{"formula": "L12 NiFe3", "sg": "Pm-3m, #221", "case": "biaxial ε_∥ = -3.6%, (111) plane", "xc": "revTPSS", "calculated band gap [eV]": 0.00}
{"formula": "Ge3SSeTe", "sg": "Cm, #8", "case": "strained +4.5% in shear between [010] and [001]", "xc": "PBE0@PBE", "calculated band gap [eV]": 1.19}